Simulation summary

r2SCAN+U predicts that Mn1 O8 Se2 Sr1 (R-3, no. 148) has a magnetization of 0.37 T. r2SCAN+U predicts that Cu3 Fe4 Lu1 O12 (Im-3, no. 204) has a first-neighbor distance r(Cu–O) of 1.87 Å, a first-neighbor distance r(Fe–O) of 1.99 Å and a first-neighbor distance r(Lu–O) of 2.56 Å. r2SCAN+rVV10 predicts that Ba3 Nb1 O1 P3 (Pnma, no. 62) has a hydrostatic pressure coefficient of the energy gap of -0.3 meV/GPa, a computed volumetric deformation potential of the energy gap of 0.01 eV and a hydrostatic bulk modulus of 45.0 GPa. r2SCAN meta-GGA gives CuAu6Sb (P4/mmm) a free-carrier plasma frequency of 5.93 eV, a Fermi velocity vF (rms) of 8.56 ×10⁵ m/s, a resistivity–mean free path product (ρλ) of 12.6 ×10⁻¹⁶ Ω m², a min. plasma freq. of 5.91 eV, a maximum plasma frequency of 5.95 eV and a best-axis ρλ of 12.3 ×10⁻¹⁶ Ω m².